{"formula": "Sn3PbSe4", "case": "sheet", "xc": "PBEsol", "average nearest-neighbor distance ⟨d_NN⟩ [Å]": 2.718, "thickness between the outermost atoms [Å]": 2.783, "lattice parameter a [Å]": 8.515, "b [Å]": 8.565, "average nearest-neighbor distance around Sn (CN = 5) [Å]": 2.956, "average nearest-neighbor distance around Pb (CN = 5) [Å]": 2.974}
{"formula": "CoNi3Si4", "sg": "Pm", "case": "neutral nickel vacancy defect (Vac(Ni)) (site 1 of 3), 32-site supercell", "xc": "PBEsol", "average outward displacement of the defect's nearest neighbors [Å]": -0.039, "displacement d_max of the most displaced host atom [Å]": 0.274}
{"formula": "NbWS2TeSe", "case": "sheet", "xc": "PBEsol", "E_vac − E_F [eV]": 5.66}
{"formula": "brucite MgH2O2", "case": "2D form, 1 monolayer", "xc": "r2SCAN+D3(BJ)", "directionally averaged hole effective mass (harmonic mean) [m0]": 1.132}
{"formula": "Ta3WN4", "sg": "P-6m2", "case": "bismuth incorporated on the tungsten sublattice (Bi(W)), 1-in-4 replacement", "xc": "WC", "average DOS within approximately ±0.4 eV of the Fermi level [states/eV per atom]": 0.136}
{"formula": "PbSnSSe", "sg": "R3m", "case": "(11-20) slab, 8.4 Å thick", "xc": "vdW-DF-cx", "conduction band minimum below the vacuum level [eV]": 3.66}
{"formula": "LuInScAlO6", "sg": "R3", "case": "neutral aluminum on the scandium site (Al(Sc)), 40-site supercell", "xc": "r2SCAN", "average outward displacement of the defect's nearest neighbors [Å]": -0.134, "displacement d_max of the most displaced host atom [Å]": 0.173}
{"formula": "Mn2AlSb", "sg": "P2_1", "case": "(0 0 1) slab, 4.9 Å thick", "xc": "SevenNet-0 (machine-learned potential)", "surface energy γ [J m-2]": 0.75}
{"formula": "PtNiSi2", "sg": "Pmn21", "case": "(100) surface, 5.3 Å film", "xc": "RPBE", "average DOS within approximately ±0.2 eV of the Fermi level [states/eV per atom]": 0.465}
{"formula": "Si2CGe", "sg": "R3m", "case": "aluminum incorporated on the silicon sublattice (Al(Si)) (3-fold site), +0.5% biaxial strain in the (0001) plane (indexed on the ordered cell), 12.5% Al doping", "xc": "WC", "average DOS within approximately ±0.4 eV of the Fermi level [states/eV per atom]": 0.156}
{"formula": "argutite (germania)", "case": "neutral germanium vacancy defect (Vac(Ge)), supercell of 24 atoms, under oxygen-rich conditions", "xc": "SevenNet-l3i5 (machine-learned potential)", "energy of formation [eV]": 6.57}
{"formula": "CoAgAl2", "sg": "P4/mmm", "case": "(110) surface, 4.0 Å film", "xc": "PBEsol", "surface energy γ [J m-2]": 1.69}
{"formula": "hexagonal molybdenum ditelluride", "case": "neutral tellurium vacancy defect (Vac(Te)), supercell of 24 atoms, under tellurium-rich conditions", "xc": "LDA", "remark": "doubtful: it includes the strain energy of another functional's geometry", "energy of formation [eV]": 3.18}
{"formula": "ordered Ge0.25Si0.75O2", "sg": "P-4", "case": "aluminum incorporated on the silicon sublattice (Al(Si)) (site 2 of 2), 1-in-6 replacement", "xc": "PBE", "remark": "doubtful: it includes the strain energy of another functional's geometry", "substitution energy [eV]": 2.52}
{"formula": "ordered Zn0.5Cd0.5Rh2O4", "sg": "F-43m", "case": "neutral oxygen vacancy defect (Vac(O)) (next to 1 Cd and 3 Rh), 28-atom simulation cell, with respect to the elemental phases", "xc": "PBEsol", "remark": "doubtful", "energy of formation [eV]": 1.99}
{"formula": "AuAg9InBi", "sg": "Amm2", "xc": "rSCAN", "remark": "doubtful: it includes the strain energy of another functional's geometry", "mixing energy relative to AuAg9In2 and AuAg9Bi2 in the Cmmm structure [meV atom⁻¹]": 3.228}
{"formula": "ordered W0.5Mo0.5Te2", "sg": "Cm", "case": "2D form, 1 monolayer", "xc": "BLYP", "remark": "doubtful: it includes the strain energy of another functional's geometry", "formation energy from the elements [eV/atom]": -0.06}
{"formula": "ordered InSe0.75S0.25", "sg": "Pmn2_1", "case": "2D form, 1 monolayer", "xc": "PBE+D3(BJ)", "average nearest-neighbor distance ⟨d_NN⟩ [Å]": 2.616, "thickness between the outermost atoms [Å]": 5.435, "lattice parameter a [Å]": 3.989, "b [Å]": 6.901}
{"formula": "K2Au3", "case": "(100)-oriented film, ca. 7 Å thick, outermost gold exchanged for nickel", "xc": "PBEsol", "average nearest-neighbor distance ⟨d_NN⟩ [Å]": 2.720, "thickness between the outermost atoms [Å]": 5.054, "minimum distance d_min from a substitution site to any atom in the rest of the slab [Å]": 2.453}
{"formula": "MnP-type nickel monosilicide", "sg": "Pnma", "case": "(0 0 1) slab, 11.2 Å thick", "xc": "PBE", "average DOS within approximately ±0.2 eV of the Fermi level [states/eV per atom]": 0.403}
{"formula": "Mg3Au", "case": "(0001) film, about 8 Å thick", "xc": "LDA", "E_vac − E_F [eV]": 3.51}
{"formula": "LaB4C2", "sg": "Amm2", "case": "neutral lanthanum vacancy defect (Vac(La)), 28-site supercell", "xc": "PBE+D3(BJ)", "average DOS within approximately ±0.4 eV of the Fermi level [states/eV per atom]": 0.065}
{"formula": "KCrP2S7", "sg": "C2", "case": "arsenic incorporated on the sulfur sublattice (As(S)) (site 4 of 4), doped with 14.3% arsenic", "xc": "r2SCAN", "net spin magnetisation per cell [Bohr magnetons]": 2, "max. atomic spin moment m_s [Bohr magnetons]": 2.673}
{"formula": "titanium monosilicide (TiSi)", "sg": "Cmmm", "xc": "vdW-DF-cx", "average DOS within approximately ±0.2 eV of the Fermi level [states/eV per atom]": 0.561, "mean carrier speed at the Fermi energy [10⁵ m/s]": 4.189}